Compound & System & Method & Transition-state ν_imag (lower bound) [cm^-1] \\
\hline
α-cristobalite SiO2(101) with a single-silanol density of 4.9 nm⁻² & reaction O-InEt2* + NH3 → O-InEt(NH2)* + C2H6 (co-reactant's ligand exchange; following O-H* + InEt3 → O-InEt2* + C2H6; the grafted In is bonded to one O and one OH of the surface), simulation box cross-sectional area: 1.63 nm2 & r²SCAN+rVV10 & 1186 \\